With ωB97X-D3(BJ), we obtain for the transition state of the gas-phase reaction Hf(CH3)2Cp2 + cyclo[CH2SiH2CH2SiH2] → Hf(CH2SiH2CH2SiH2CH3)(CH3)Cp2 (singlet path; second reactant: a molecular model of a carbosilane ring of two Si; surface modeled: a low-k organosilicate) (remark: another of the model's groups binds in the highest saddle, which may lie too low) an imaginary frequency magnitude of 182 1/cm, a d(Hf–H) of the additional bond between the reactants of 2.30 Å, a Mayer bond order (MBO) of the additional Hf–H bond linking the reactants of 0.16, a d(Hf–Si) of the additional bond between the reactants of 3.06 Å, a Mayer bond order (MBO) of the additional Hf–Si bond linking the reactants of 0.19 and an overall charge on the first reactant's atoms by Hirshfeld (stockholder) partitioning of 0.19 e.